DFT results

According to LC-ωPBE, a near-interface N dangling bond back-bonded to three Ga for SiO2 on polar GaN faces (1.0 Å into the GaN from interface 2, the N face, (000-1), of GaN against SiO2, total charge 0, reaction: N• + H2 → N-H + H) (remark: one path at one site in one model; the products have a lower arrangement; not checked against measurements) has a reverse barrier of 1.22 eV.
According to r²SCAN, an O vacancy near the interface of amorphous HfO2 on amorphous In3GaZn2O8 (1.2 Å into the amorphous HfO2 from interface 2, total charge +2, reaction: H in the O vacancy + H on a nearby anion → the vacancy + H2) (remark: one path at one site in one model; an end point may not be fully relaxed; may include a change elsewhere in the stack; not checked against measurements) has a reverse barrier of 0.43 eV.
According to HSE06-D3(BJ)//r2SCAN+rVV10 with a ωB97M-V cluster correction, the etch step (*O)3Ti(OH) + HCl(g) → (*O)3TiCl + H2O(g) (HCl replacing OH; Ti in place of the reacting Si atom) on (101) surface of α-cristobalite SiO2 with a single-silanol density of 4.9 nm⁻² (1.63 nm² surface cell) (remark: r2SCAN+rVV10 missed its lab check on barriers; a higher saddle may lie on the way; the saddle covers only a later part of the step; the saddle covers only part of the step) has a reverse barrier (from the adsorbed products) of 0.26 eV.
According to r²SCAN, ordinary Zn–O bond in the vicinity of the interface of amorphous Al2O3 on amorphous InGa3Zn2O8 (0.5 Å into the amorphous InGa3Zn2O8 from interface 2, total charge 0, reaction: Zn-O + H2 → Zn-H + H-O) (remark: one path at one site in one model; the H2 is bound to the site; not checked against measurements) has a reverse barrier of 0.16 eV.
At the rev-vdW-DF2//r2SCAN+rVV10 level, the etch step *PtF + *F → PtF2(g) (the Pt is an adatom, and takes F from the terrace) on Pt(111) with a terrace F density of 3.7 per nm² (1.07 nm² surface cell) (remark: not checked against measurements; a higher saddle may lie on the way; its electronic state is in doubt; the product is barely a minimum) shows a reverse barrier (from the adsorbed products) of 0.04 eV.
According to rev-vdW-DF2//r2SCAN+rVV10, the etch step (*Ge)Si(OH)3 + H2O(g) → *GeH + Si(OH)4(g) (H2O breaking the last Si-Ge back bond; once the site has reacted with 2 H2O) on H-covered Si0.5Ge0.5(100) surface (2×1, 1 H on each dimer atom) (at the silicon atom originally bound to oxygen at 1.63, 1.64 and 1.64 Å and to germanium at 2.39 Å, with the 2.39 Å bond being cleaved, 1.22 nm² slab model) (remark: r2SCAN+rVV10 missed its lab check on barriers; may include the relief of strain in an etched pit; one random arrangement of the alloy) has a reverse barrier (from the adsorbed products) of 1.77 eV.
At the r2SCAN+rVV10 level, the reaction SiH2Cl* → SiHCl* + H* (decomposition of an adsorbed fragment; the group's H moves to a surface Si atom that is three or more bonds from its site, and its Si atom bonds to a surface Si atom that is two bonds from its site) at the two atoms of one dimer (Si-SiH2Cl and Si-Cl) on otherwise clean Si(001)-2×1, with one C atom just under the site (2.36 nm² cell) (remark: this method missed its lab check on barriers; other bonds change too) shows a reverse barrier of 2.16 eV.
According to HISS, a Ga dangling bond (back-bonds to two As and one O) near Al2O3 on In0.5Ga0.5As(001) with a cation-terminated surface (0.5 Å into the In0.5Ga0.5As from interface 1, the upper cation-terminated (001) face of In0.5Ga0.5As against Al2O3, total charge +1, reaction: Ga-H + H in a bond of the channel → bare Ga + H2) (remark: one path at one site in one model; the bonds that change differ from those named; the products have a lower arrangement; not checked against measurements) has a reverse barrier of 1.14 eV.
At the HSE06-D3(BJ)//r2SCAN+rVV10 level, the reaction GeH3SiH3(g) → GeH3* + SiH3* (dissociative adsorption) at two neighbouring rebonded atoms at a step's foot (bare Si and bare Si) on stepped Si(001)-(2×1) with rebonded SB steps, H-terminated except at the reaction site (4.73 nm² surface cell) (remark: r2SCAN+rVV10 missed its lab check on barriers; other bonds change too; the product isn't quite the equation's) shows a reverse barrier of 1.15 eV.
At the HSE level, a regular Si-O bond near the interface of SiO2 on Si0.75Ge0.25(001) strained to Si (0.6 Å into the Si0.75Ge0.25 from interface 1, total charge 0, reaction: Si-O + H2 → Si-H + H-O) (remark: one path at one site in one model; not checked against measurements) shows a reverse barrier of 0.68 eV.
According to HSE06-D3(BJ)//r2SCAN+rVV10, the etch step (*N)2(*NH)Si(NH2) + HF(g) → (*N)2SiF(NH2)···*NH2 (HF adding across the Si-N back bond (to *NH), with a neighbouring group of the surface as the proton's relay) on amorphous Si3N4 with 4.3 NH2 and 4.3 NH per nm² (at the Si that starts bonded to N at 1.71, N at 1.71, N at 1.81 and N at 1.85 Å, 1.16 nm² cell) (remark: r2SCAN+rVV10 missed its lab check on barriers; a higher saddle may lie on the way; its edge-sharing tetrahedra may be unusually reactive; one patch of a glass that a learned potential made; one site of one small amorphous model; other bonds change too; the saddle covers only a later part of the step; the saddle covers only part of the step; the surface is metastable, as it has a lower form) has a reverse barrier of 3.56 eV.
At the HSE06-D3(BJ)//r2SCAN+rVV10 level, the etch step *HfBr2 + HBr(g) → *HfBr2-Br + H (on 1 O) (HBr splitting its H-Br bond; once the site has reacted with 2 HBr) on adsorbate-free m-HfO2(001) (1.06 nm² surface cell) (remark: not checked against measurements; other bonds change too; the product isn't quite the equation's; the surface is metastable, as it has a lower form) shows a reverse barrier of 1.17 eV.